Calculated properties

Within r2SCAN on r2SCAN+rVV10 geometries, the reaction Mg-O + NH3 → Mg-NH2 + H-O of one molecule with one Mg-O bond in MgSiO₃ glass (at one 2.09 Å bond picked as typical, with the attacked Mg bonded to 5 O, and the leaving O to 1 Si and 3 Mg at angles of 91°, 95° and 104° to the bond) (remark: the same calculation in r2SCAN+rVV10 missed its lab check on reaction energies; a learned potential made the glass; other bonds change too; the search is unsure in glasses with a metal) is found to have an energy of the product minus that of the free molecule plus the empty glass of 2.47 eV.
Within RPBE//rev-vdW-DF2, the elementary step CH₃CH₂I* ⟶ CH₃CHI* + H* on a Ru(0001) surface precovered with 4-isopropyltoluene at 0.6 nm⁻² (1.59 nm² cell, cymene: p-cymene) (remark: not checked against measurements) is found to have a reaction energy for separately adsorbed reactants and products of 1.77 eV.
The etch step (*O)2Si(OH)2 + HCl(g) + H2O(g) → (*O)2SiCl(OH) + H2O(g) + H2O(g) (HCl replacing OH, with H2O as the proton's relay) on α-quartz SiO2(0001) with 9.7 geminal silanols per nm² (1.44 nm² cell) was studied in ωB97M-V//r2SCAN+rVV10 (remark: not checked against measurements), where its reaction energy from the separated reactants to the separated products equals 0.48 eV, its energy of the adsorbed products relative to the separated reactants, before desorption equals -0.20 eV and its energy to desorb both gaseous products equals 0.68 eV.
Within RPBE//rev-vdW-DF2, SiH₂I₂(ads) → SiH₂I(ads) + I(ads) on MoSi₂(112) (tetragonal, Si termination, Cl precoverage 8.1 nm⁻²) (1.24 nm² cell) (remark: not checked against measurements; the surface itself rearranges; the layer rearranges into a higher form than its reference, and a lower one may exist; the layer rearranges into a lower form than its reference; the layer has a lower arrangement that the search missed; may include a further rebuilding of the surface) is found to have a reaction energy for separately adsorbed reactants and products of 2.30 eV.
N₂H₄* → 2 NH₂* on Cl-precovered Mo(110) (5.3 Cl/nm²) (1.12 nm² cell) was studied in r2SCAN+rVV10//rev-vdW-DF2 (remark: not checked against measurements), where its reaction energy for separately adsorbed reactants and products equals -2.42 eV.
Within r2SCAN+rVV10//rev-vdW-DF2, SiI₃N(C(CH₃)(NCH₃))(CH₃)(ads) → Me-amd(ads) + SiI₃(ads) on NiSi(010) with Ni/Si termination (axes b < a < c) (Me-amd: N,N'-dimethylacetamidinate) (remark: not checked against measurements; a lower, chelated state may have been missed; an adsorbate has partly split) is found to have a reaction energy for separately adsorbed reactants and products of -1.81 eV.
Within r2SCAN+rVV10//rev-vdW-DF2, the reaction Ti(CH3CH(CH3)O)3(CH3C(CH3)O)* → Ti(CH3CH(CH3)O)3* + CH3C(CH3)O* on Si/Ti-terminated C54-TiSi2(131) (axes a < b < c) (remark: this method puts whole depositions too far uphill) is found to have a reaction energy for separately adsorbed reactants and products of -1.16 eV.
Within rev-vdW-DF2, the CO₂* → CO* + O* step on an Ir(211) surface pre-dosed with 9.1 CO per nm² (1.09 nm² cell) (remark: not checked against measurements) is found to have a reaction energy for separately adsorbed reactants and products of 0.35 eV.